Q: What does r2SCAN+U give for V2TiCrRbO8 (space group #8)?
A: The ΔH_f is -2.6 eV atom⁻¹.